Calculations on the B step (close-packed, with a triangular microfacet) on the (111) surface of Pt in Fm-3m (unreconstructed, one layer high, from the vicinal (221) surface with terraces 8.0 Å wide, for the Pt atom with 11 neighbours within 3.32 Å) with DFT-PBEsol yield an outward displacement from the bulk position normal to the vicinal surface of 0.15 Å, a mean bond-length relaxation (d − d<sub>bulk</sub>)/d<sub>bulk</sub> of 0.5 % and a centre of the occupied d band (ε<sub>d</sub> − E<sub>F</sub>) of -3.12 eV.

With DFT-r2SCAN, we obtain for the (310) surface plane of carbon in #227 (18.0 Å slab, relaxed in a 1×1 surface cell, cleaved through an atomic plane whose atoms are split between the two faces, C atom 0.75 Å below the topmost atom) an atomic displacement along the outward surface normal from the bulk-truncated position of 0.03 Å, a lateral displacement relative to the bulk-terminated position of 0.02 Å, a net Bader charge of 0.02 e and a minimum C-C distance of 1.517 Å.

With DFT-r2SCAN, we obtain for the (0001) surface of IrAl3 in P63/mmc (Na3As-type structure, 15.5 Å slab, relaxed in the 1×1 cell, cut between atomic planes 1.24 Å apart, with Al outermost on both sides, for the Al atom 1.06 Å below the outermost atom) (remark: r2SCAN probably overstates the clean faces' magnetism; may depend on the slab's thickness) an atomic displacement along the outward surface normal from the bulk-truncated position of 0.18 Å, a lateral displacement relative to the bulk-terminated position of 0.00 Å, a net Bader charge of 1.92 e, a nearest Al–Ir separation of 2.474 Å and a magnetic moment on the atom of 0.00 μ_B.